First-principles data

Compound	Symmetry	Case	experimental value	Theory	Result
ordered Mg0.25Zn0.75S0.25Se0.75	Pm	+2% equibiaxial strain in (001), other strain components zero	-	r²SCAN	effective mass of electrons 0.15 m_0
CrSi2	Fm-3m	-	CrSi2 (P6222): formation enthalpy -23.1 kcal/mol, or -0.334 eV/atom (298 K)	PW91	E_f 0.2 eV per atom
α-CdSO4	Pmn21	+3% biaxial strain in the (001) plane	-	AM05	E(ε) − E(0) 8.319 meV/atom; avg. in-plane stress (+ = tension) 3.481 GPa
Lu12MnFe2Pb2	I4/mmm	-	-	GGA-PBE	total magnetic moment per atom 0.0 μ_B/atom